| Compound | Space group | Case | Functional | Remark | Result |
|---|---|---|---|---|---|
| Sn₂Sr | Cmcm | - | r2SCAN+rVV10 | - | net magnetization 0.00 Bohr magnetons per atom |
| CaCsICl₂ | Cmcm | - | r2SCAN+rVV10 | - | heavier-to-lighter carrier mean effective mass ratio 1.35 |
| Sr4Al6WO16 | I-4 | - | r²SCAN | - | E_form -3.22 eV atom⁻¹ |
| ZnLi₂I₄ | I4̄2m | - | G0W0 with spin-orbit coupling | - | calculated bandgap 5.33 eV |
| CuSeS | Pca21 | - | r2SCAN, for the best-conducting or the mean polarisation | - | lowest plasmon energy (best-conducting or mean polarization) 1.74 eV |
| Zr4TiTe4 | I4/m | wavelength: 633, thickness: 10 | r2SCAN, for the best-conducting or the mean polarisation | above a zero of ε1 at 1.75 eV that is too damped to count | lowest plasmon energy (best-conducting or mean polarization) 18.71 eV |
| TlHCl₂ | I4/mcm | - | r2SCAN+rVV10 | - | calculated bandgap 3.03 eV |
| Ag₂BaGeSe₄ | I222 | - | r2SCAN+rVV10 with independent particles and HSE06's gap | - | high-frequency dielectric constant ε∞ in the independent-particle approximation 6.98; variation of the optical absorption onset with polarisation 0.51 eV; photovoltaic efficiency limit for an absorber thickness of 30 nm 1.9 %; linear absorption coefficient at a wavelength of 589 nm 0.73 per μm |
| Hf₂LiN₃ | Cmce | - | r²SCAN | - | electron density-of-states effective mass 0.432 mₑ; lightest principal electron mass 0.172 mₑ; electron effective mass in the heaviest direction 2.597 mₑ; CB to CB+1 separation ΔE at the CBM k-point 2.22 eV; density of states effective mass of holes mdh 0.87 mₑ; minimum eigenvalue of the hole effective-mass tensor 0.444 mₑ |
| ordered Cs₀.₂₅Li₀.₇₅Cl | I4̄m2 | - | r²SCAN | - | E_form -2.10 eV atom⁻¹ |
| RhScH₃ | Cmcm | - | r²SCAN | - | E_form -0.63 eV atom⁻¹ |
| TlSr | Pm3̄m | wavelength: 633, thickness: 10 | r2SCAN, from the optical spectrum | - | free-carrier plasma frequency ωp 5.92 eV |
| Ni₂HfSi₂ | I4/mmm | - | r²SCAN | - | root-mean-square band velocity at EF 5.79 10⁵ m/s |
| PtK₂I₄ | P4/mmm | - | HSE06 | - | calculated bandgap 2.26 eV |
| SnZrO₄ | Cmmm | - | HSE06 | - | calculated bandgap 3.89 eV |
| SnSrN₂ | I4̄2d | - | r²SCAN | - | mh* along the heaviest direction 2.60 mₑ; separation ΔE between the top valence band and the next lower band at the hole band edge 0.63 eV; minimum CB to CB+1 separation ΔE_min around the CBM 2.58 eV; closest approach in energy of the top valence band to the next lower band around the VBM 0.54 eV |
| SnCaI₄ | Pmm2 | - | r2SCAN, averaged at 300 K | - | average hole effective mass 0.64 mₑ |
| Ni₂PbI₃Cl₃ | P3 | - | HSE06 | - | calculated bandgap 2.72 eV |
| Sb₂SiO₅ | C2/c | - | an optimally tuned hybrid (PBE-based) | - | tuned percentage of short-range HF exchange 24.0 %; quadratic spread of the Wannier function used to tune the functional 0.90 Å² |
| P8O17 | Pm | - | r²SCAN | - | E_form -1.95 eV atom⁻¹ |
| AuRbBr₂Cl | C2/m | - | r2SCAN+rVV10 | - | calculated Kane energy parameter of the lowest vertical band-to-band transition 3.20 eV |
| CsLuO2 | P63/mmc | - | HSE06 | - | calculated Eg (direct) 4.41 eV |
| SnAlLiSe₄ | I4̄ | - | r2SCAN+rVV10 | - | theoretical density 4.27 g/cm³; E_hull (compound itself excluded from the hull) 29 meV atom⁻¹; E_coh 3.68 eV atom⁻¹ |
| BaNa₂H₃I | I4mm | - | rev-vdW-DF2 | - | net magnetization 0.00 Bohr magnetons per atom |